Calculations on N on C's site next to O on C's site in 4H-SiC (P63mc) (in its lowest form at each charge) with DFT-r2SCAN (remark: not checked against measurements) yield a minimum eigenvalue of the elastic dipole tensor P(q = -1), electron chemical potential at the VBM (positive for a defect that expands the host) of -2.9 eV, an intermediate principal value of the elastic dipole tensor (positive = expansive) for charge state -1, Fermi level at the VBM of 6.8 eV and a maximum eigenvalue of the elastic dipole tensor Pij for q = -1 and EF = E_VBM (positive = expansive) of 17.5 eV.
Calculations on interstitial lithium (Liᵢ) in monoclinic hafnium dioxide (in its lowest form at each charge) with DD-r2SCAN (remark: not checked against measurements) yield a minimum eigenvalue of the elastic dipole tensor P(q = +1), electron chemical potential at the VBM (positive for a defect that expands the host) of -3.0 eV, an intermediate principal value of the elastic dipole tensor (positive = expansive) for charge state +1, Fermi level at the VBM of 2.5 eV and a maximum eigenvalue of the elastic dipole tensor Pij for q = +1 and EF = E_VBM (positive = expansive) of 8.1 eV.